Simulation summary

AuSnSb (P$\bar{4}$3m, #215)
functional: DFT (LDA)
remark: doubtful: it includes the strain energy of another functional's geometry
energy relative to the F-43m order: 3.764 meV/atom

MnRhCoAl (P-43m)
functional: hybrid DFT (HSE06)
remark: doubtful: it includes the strain energy of another functional's geometry
energy relative to the F-43m order: -0.140 meV/atom

CsRbHgTe (P4$_{2}$22, #93)
functional: hybrid DFT (HSE06)
energy relative to the F-43m order: -3.762 meV/atom

HfPdAgAl (P4$_{2}$/mmc, #131)
functional: RPA@r2SCAN
energy relative to the F-43m order: 9.755 meV/atom

ZrIrAs (P4/nmm, #129)
functional: PET-OMat-S (machine-learned potential)
energy relative to the F-43m order: 361.1 meV/atom

VMnFeGa (P4$_{2}$/mmc, #131)
functional: SevenNet-0 (machine-learned potential)
energy relative to the F-43m order: -4.612 meV/atom

LiNbCoAl (P42/mmc)
functional: PET-OMat-S (machine-learned potential)
energy relative to the F-43m order: 221.0 meV/atom

MnTaMoIr (P4/nmm)
functional: PET-OMat-S (machine-learned potential)
energy relative to the F-43m order: 6.367 meV/atom

WMnFeGa (P4$_{2}$22, #93)
functional: DFT (LDA)
remark: doubtful: it includes the strain energy of another functional's geometry
energy relative to the F-43m order: 51.47 meV/atom

MgScCuZn (P4/nmm, #129)
functional: DFT-PBEsol
remark: doubtful
energy relative to the F-43m order: 50.00 meV/atom

GdPdBi (P4$_{2}$/mmc, #131)
functional: PET-OMat-S (machine-learned potential)
energy relative to the F-43m order: 319.3 meV/atom

NaBaCdSb (P42/mmc)
functional: WC
remark: doubtful: it includes the strain energy of another functional's geometry
energy relative to the F-43m order: 99.89 meV/atom

VMnFeMg (P4/nmm, #129)
functional: PBEsol+SOC
remark: doubtful: it includes the strain energy of another functional's geometry
energy relative to the F-43m order: -106.9 meV/atom

MgZrRuRh (P$\bar{4}$3m, #215)
functional: hybrid DFT (HSE06)
remark: doubtful: it includes the strain energy of another functional's geometry
energy relative to the F-43m order: 6.104 meV/atom

Ni$_{6}$InGaN (P4/nmm, #129)
functional: LAK
remark: doubtful: it includes the strain energy of another functional's geometry
energy relative to the F-43m order: -19.68 meV/atom

TaRuCoGa (P-43m)
functional: HSE03
remark: doubtful: it includes the strain energy of another functional's geometry
energy relative to the F-43m order: -35.55 meV/atom

ZrNH (P4/nmm)
functional: DFT (LDA)
remark: doubtful: it includes the strain energy of another functional's geometry
energy relative to the F-43m order: 184.0 meV/atom

CaTiIrAl (P4$_{2}$22, #93)
functional: BLYP
remark: doubtful: it includes the strain energy of another functional's geometry
energy relative to the F-43m order: 85.31 meV/atom

LiScPdGe (P4/nmm, #129)
functional: mBEEF
remark: doubtful: it includes the strain energy of another functional's geometry
energy relative to the F-43m order: 271.4 meV/atom

BaSrZrTaO6 (P42/mmc)
functional: GAM
remark: doubtful: it includes the strain energy of another functional's geometry
energy relative to the F-43m order: -1.947 meV/atom

TaIrGe (P$\bar{4}$3m, #215)
functional: vdW-DF-cx
remark: doubtful: it includes the strain energy of another functional's geometry
energy relative to the F-43m order: 281.5 meV/atom

ZrPdCuIn (P42/mmc)
functional: DFT-PBEsol
remark: doubtful
energy relative to the F-43m order: 16.07 meV/atom